[PBE+D3(BJ)] NaTl-type LiZn in Fd-3m, (111) surface, 10.7 Å film: workfunction = 2.81 eV
[PBEsol] MoGeSi(1 1 0) surface in No. 107, 6.9 Å thick film: workfunction = 4.29 eV
[HSEsol] WMoTe4, isolated sheet (remark: doubtful: this k-mesh is coarse for a metal): workfunction = 4.68 eV
[PBEsol] HfZrRu2Sb2(11-20) surface in No. 160, 8.8 Å thick film: workfunction = 4.05 eV